r2SCAN meta-GGA predicts that the (110) surface plane of ZnIr2V (space group P4/mmm, no. 123) (5.9 Å film) has a surface energy of 2.68 J/m2.